BiAlSe3 in Ama2, no. 40 by r²SCAN+rVV10 -> energy above the hull (EAH) 32 meV/atom, E_coh 3.56 eV per atom, ρ_calc 5.38 g/cm^3, formation energy with SOC -0.626 eV per atom